Calculations on FeHCl6 [C2/m, monoclinic] (pressure: 2 GPa) with r2SCAN+rVV10 yield a volume of 19.1 Å³ per atom.

Calculations on ordered InSb0.75P0.25 [Cm, monoclinic] with r2SCAN meta-GGA yield a volume of 32.7 Å³ per atom.